DFT results

[DFT-PBEsol] Si(100)-(2×1), with one H on each dimer atom, band of the Si-H stretch of SiH bonded to three Si (5 modes per cell) at the reacting site before the step Si-H* + MoCl5 → Si-MoCl4* + HCl, 1.2 nm² cell: mean length of the stretching bonds = 1.506 Å
[rev-vdW-DF2] β-Si3N4(0001) with 6.0 NH2 and 6.0 NH per nm², band of the symmetric C-H stretch of CH3 bonded to O (one mode per cell) at the reacting site after the step N-H* + Hf(MeCp)2Me(OMe) → N-Hf(MeCp)2(OMe)* + CH4, 1.5 nm² cell (remark: the product may have lower forms): mean length of the stretching bonds = 1.108 Å
[rev-vdW-DF2] α-cristobalite SiO2(101) slab bearing 4.9 single silanols (≡Si-OH) per square nanometer of surface, band of the O-H stretch of weakly hydrogen-bonded OH bonded to Si (the lower in wavenumber of 2 such; one mode per cell) at the reacting site before the step O-HfCl3* + NH3 → O-HfCl2(NH2)* + HCl (earlier: HfCl4 binds at O-H and loses Cl as HCl), cell area 1.6 nm²: mean length of the stretching bonds = 0.981 Å
[r²SCAN+rVV10] saturated AlN(10-10) with one Al–NH2 bond per topmost Al and one N–H bond per topmost N, band of the Al-N stretch of NH bonded to Al and Hf (mixed with the Hf-N stretch of NH bonded to Al and Hf; wag of NH2 bonded to Al and Hf; one mode per cell) at the reacting site after the step N-H* + HfCl4 → N-HfCl3* + HCl, cell area 0.9 nm² (remark: the product may have lower forms): mean length of the stretching bonds = 1.826 Å